DFT results

TiNiGeSi [Pm, #6]; PBE; E_form: -0.4 eV/atom
Hf3NbFe8 [P3m1, #156], uniaxial strain ∥ [0001]: +0.8%; PBE; V/N: 14 Å³/atom